Calculated properties

Within GFN1-xTB (tight binding), ordered AlAs₀.₇₅Sb₀.₂₅ (R3m, No. 160) (uniaxial strain ∥ [0001]: +1%) is found to have an energy relative to the unstrained cell of 0.679 meV/atom and a uniaxial stress, positive in tension of 0.940 GPa. Within r²SCAN+rVV10, GeSi₄C₇ (Amm2, No. 38) is found to have a lattice constant a of 6.882 Å, a lattice constant b of 2.870 Å, a lattice constant c of 16.61 Å, a density of 2.724 g/cm³ and a mean distance to the nearest neighbour of 1.613 Å. Within DFT-r2SCAN, Al2TeSe2 (P1) is found to have a formation energy of -0.84 eV/atom. BaPd2S4 (P21/m) (-1.6% biaxial strain in the (001) plane) was studied in DFT-r2SCAN, where its longest distance from Pd to its first shell of neighbours equals 2.347 Å and its strain normal to the (001) plane equals 1.903 %. Within DFT-r2SCAN, MoPd3Si2 (P4/mmm) is found to have a density of states within about 0.2 eV of the Fermi level of 0.602 states/eV per atom, a shear modulus (Hill average) of 38.71 GPa, a Young's modulus (Hill average) of 109.2 GPa, an elastic constant C11 of 262.2 GPa, an elastic constant C12 of 151.5 GPa and an elastic constant C13 of 190.1 GPa. Within PET-OMAD-S+D3(BJ) (machine-learned potential), C₅H₅Br₅ (P2₁/c, No. 14) (8 GPa) (remark: without LO-TO splitting) is found to have a highest zone-center phonon frequency of 3066 cm-1. Within PET-MAD-S 1.6 (machine-learned potential), MgAgCd2Te4 (Ama2) is found to have a shear modulus (Hill average) of 8.86 GPa, a Young's modulus (Hill average) of 24.69 GPa, a Poisson's ratio (Hill average) of 0.393, a longitudinal speed of sound in a polycrystal of 3.072 km/s, a transverse speed of sound in a polycrystal of 1.289 km/s and an elastic Debye temperature of 134.3 K. Within DFT-HSE06, AsIn₂AlO₆ (R3, No. 146) (remark: doubtful: it includes the strain energy of another functional's geometry) is found to have a formation energy of -1.77 eV/atom.